{"compound": "clean Mo(110)", "system": "reaction MoCl5 → MoCl4* + Cl* at a full inhibitor layer of butyltrihydroxysilane (bound by Si(nBu)(OH)3 → SiC4H11O3* + ½ H2; 5.2 per nm²), less one molecule per cell,, 1.54 nm² periodic slab model", "method": "optB88-vdW//r²SCAN+rVV10", "remark": "not checked against measurements; the reference layer relaxed to a lower form", "energy of the adsorbed products relative to the separated reactants [eV]": -1.21}
{"compound": "Cl-capped silicon (100)-(2×1) surface, one Cl on each atom of the dimers", "system": "reaction RuCp2 → Ru(C5H5)* + C5H5* (opening one of the surface's Si-Si bonds; RuCp2 = bis(cyclopentadienyl)ruthenium), 1.18 nm² periodic slab model", "method": "r²SCAN+rVV10", "remark": "not checked against measurements", "energy of the adsorbed products relative to the separated reactants [eV]": 2.97}
{"compound": "H-capped germanium (100)-(2×1) surface, one H on each atom of the dimers", "system": "reaction Ge-H* + Si2H6 → Ge-SiH2(SiH3)* + H2, 1.28 nm² periodic slab model", "method": "ωB97M-V//r²SCAN+rVV10", "remark": "not checked against measurements; other bonds change too", "energy of the adsorbed products relative to the separated reactants [eV]": -0.47, "E(separated products) − E(separated reactants) [eV]": -0.40, "desorption energy of the gaseous by-product [eV]": 0.07}
{"compound": "W(110) with a (2×1) array of threefold-coordinated O adatoms at a coverage of 0.5 ML", "system": "reaction MoO2Cl2 → MoO2Cl* + Cl* at a full inhibitor layer of aniline (bound by aniline → C6H6N* + ½ H2; 3.5 per nm²), less one molecule per cell,, 1.70 nm² periodic slab model", "method": "rev-vdW-DF2//r²SCAN+rVV10", "remark": "not checked against measurements", "energy of the adsorbed products relative to the separated reactants [eV]": -1.89}
{"compound": "clean Cu(111)", "system": "reaction Ru(EtCp)(dmpd) → C14H19Ru* + H* (by C-H scission; Ru(EtCp)(dmpd) = (2,4-dimethylpentadienyl)(ethylcyclopentadienyl)ruthenium) at a full inhibitor layer of 3-hexyne (bound by hexyne → C6H9* + ½ H2; 2.7 per nm²), 1.48 nm² periodic slab model", "method": "optB88-vdW//r²SCAN+rVV10", "remark": "not checked against measurements; a product has no bond to the surface, and might desorb; the inhibitors move aside, over an unknown barrier", "energy of the adsorbed products relative to the separated reactants [eV]": 0.61}
{"compound": "bare TiSi2(001) in the C54 phase", "system": "reaction C5H4N* + H2 → pyridine + H* at a full inhibitor layer of pyridine (bound by pyridine → C5H4N* + H*; 3.8 per nm²), 1.57 nm² periodic slab model", "method": "optB88-vdW//r²SCAN+rVV10", "remark": "r2SCAN+rVV10 missed its lab check on layers' densities and losses; other bonds change too; the slab has a lower form", "energy of the adsorbed products relative to the separated reactants [eV]": 0.50, "E(separated products) − E(separated reactants) [eV]": 1.94, "desorption energy of the gaseous by-product [eV]": 1.44}
{"compound": "wurtzite-structure (B4) CoO(0001) with 5.7 bridging OH per nm², standing in for the native oxide of cobalt", "system": "reaction C6H11O* + H* → C6H12O at a full inhibitor layer of 3-hexyne (bound by hexyne + H* → C6H11*; 2.8 per nm²), 1.40 nm² periodic slab model", "method": "HSE06-D3(BJ)//r²SCAN+rVV10", "remark": "r2SCAN+rVV10 missed its lab check on layers' densities and losses", "energy change of reaction, with the products still adsorbed [eV]": 1.71, "reaction energy after desorption of the gaseous product [eV]": 2.61, "desorption energy of the gaseous by-product [eV]": 0.91}
{"compound": "bare amorphous Al2O3 surface", "system": "reaction [C6H6N]* + HfCl4 → Cl* + [C6H6N]HfCl3 at a full inhibitor layer of aniline (bound by aniline → C6H6N* + H*; 2.7 per nm²), 1.11 nm² periodic slab model", "method": "optB88-vdW//r²SCAN+rVV10", "remark": "not checked against measurements; one patch of a glass that a learned potential made", "E(separated products) − E(separated reactants) [eV]": 0.41}
{"compound": "amorphous MoO3 with 4.1 OH per nm² (a model of molybdenum's native oxide), carrying the product of Ru(chd)(CO)3 → Ru(chd)(CO)2* + CO", "system": "reaction Ru(chd)(CO)2* + H2 → Ru(chd)(CO)(H2)* + CO, 1.46 nm² cell", "method": "rev-vdW-DF2//r²SCAN+rVV10", "remark": "not checked against measurements; one patch of a glass that a learned potential made; the precursor's own reaction is doubtful", "E(separated products) − E(separated reactants) [eV]": 1.24}
{"compound": "a-SiO2 with an OH site density of 4.1 sites/nm²", "system": "reaction O-H* + Ru(tmm)(CO)3 → O-Ru(CO)3(tmm·H)* (Ru(tmm)(CO)3 = tricarbonyl(trimethylenemethane)ruthenium) at a full inhibitor layer of octylphosphonic acid (bound by OctPO3H2 + OH* → PC8H18O3* + H2O; 4.1 per nm²), less one molecule per cell,, 1.45 nm² periodic slab model", "method": "rev-vdW-DF2//r²SCAN+rVV10", "remark": "not checked against measurements; one patch of a glass that a learned potential made; the reference layer relaxed to a lower form; the slab has a lower form", "energy of the adsorbed products relative to the separated reactants [eV]": 1.17}
{"compound": "a-HfO2 with 6.7 F/nm²", "system": "reaction F* + Hf(NEtMe)4 → NEtMe* + HfF(NEtMe)3 (Hf(NEtMe)4 = tetrakis(ethylmethylamido)hafnium), 1.19 nm² periodic slab model", "method": "r²SCAN+rVV10", "remark": "not checked against measurements; one patch of a glass that a learned potential made; the slab has a lower form", "energy of the adsorbed products relative to the separated reactants [eV]": -2.54, "E(separated products) − E(separated reactants) [eV]": -0.35, "desorption energy of the gaseous by-product [eV]": 2.19}
{"compound": "bare TaN(100), cubic phase, distorted", "system": "reaction Ru(EtCp)2 → C14H17Ru* + H* (by C-H scission, with the H going to the surface's N; Ru(EtCp)2 = bis(ethylcyclopentadienyl)ruthenium), 1.54 nm² periodic slab model", "method": "r²SCAN+rVV10", "remark": "not checked against measurements; a structure isn't fully relaxed; the ideal slab's distortion is peculiar to this cell", "energy of the adsorbed products relative to the separated reactants [eV]": -0.27}
{"compound": "clean (100)-oriented TiN surface", "system": "reaction RuO4 → RuO3* + O* at a full inhibitor layer of (dimethylamino)dimethyl(octyl)silane (bound by SiMe2(nOct)(NMe2) → SiC12H28N* + ½ H2; 1.1 per nm²), less one molecule per cell,, 1.78 nm² periodic slab model", "method": "r²SCAN+rVV10", "remark": "not checked against measurements; its electronic state is in doubt; other bonds change too", "energy of the adsorbed products relative to the separated reactants [eV]": -9.14}
{"compound": "AlN(0001), with NH2 on three in four of the top Al atoms and NH3 on the rest, carrying the product of N-H* + Mo(NMe2)4 → N-Mo(NMe2)3* + HNMe2", "system": "reaction Mo(NMe2)3* + H2 → MoH(NMe2)2* + HNMe2, 1.00 nm² cell", "method": "rev-vdW-DF2//r²SCAN+rVV10", "remark": "not checked against measurements; its electronic state is in doubt; the gaseous product is hardly bound there; the polar slab has an unscreened field; the precursor's own reaction is doubtful; the reference surface relaxed to a lower form", "energy of the adsorbed products relative to the separated reactants [eV]": 0.63}
{"compound": "bare WC(0001) with W termination", "system": "reaction MoF6 → MoF4* + F* + F* (in which further bonds part too), 0.88 nm² periodic slab model", "method": "r²SCAN+rVV10", "remark": "not checked against measurements; other bonds change too", "E(adsorbed products) − E(separated reactants), with the surface annealed [eV]": -5.58}
{"compound": "bare Co(0001)", "system": "reaction Hf(NEtMe)4 → Hf(NEtMe)3* + NEtMe* (Hf(NEtMe)4 = tetrakis(ethylmethylamido)hafnium), 1.47 nm² cell", "method": "optB88-vdW//r²SCAN+rVV10", "remark": "not checked against measurements", "E(adsorbed products) − E(separated reactants), with the surface annealed [eV]": -2.76}